crystal; symmetry; functional; result
tetragonal Cs2OsO2F4; I4/mmm, tetragonal; r²SCAN; formation energy per atom -2.25 eV/atom
orthorhombic Li2Ge4O9; Pca2_1, orthorhombic; r²SCAN + SOC; "spin-splitting energy ΔE (VB) 0.00 meV; spin-orbit-induced spin splitting in the conduction band 0.00 meV"
monoclinic Ag2AlTe3; Cc, monoclinic; r²SCAN+rVV10; Fermi-level DOS including spin-orbit effects 0.46 per eV per atom
monoclinic Na2Rh2GeO6; C2/m, monoclinic; r²SCAN; "m_e* (DOS) 4.6 m₀; effective density of states in the conduction band at room temperature 2.5e+20 per cm³; energy separation to the next conduction band 0.33 eV; hole effective mass m_h* 6.1 m₀; m*_DOS,h 8.5 m₀; VB effective density of states at room temperature 6.2e+20 per cm³"